{"compound": "cubic diamond (C)", "system": "interstitial B, net magnetization 0 μB (q = -1), 1 μB (q = -2), metastable geometry for q = -1", "method": "HSE06", "remark": "the same atoms are lower as another defect", "configuration-coordinate difference ΔQ between the q = -1 and q = -2 equilibrium geometries [amu^½ Å]": 0.76, "maximum atomic displacement between charge states -1 and -2 [Å]": 0.10}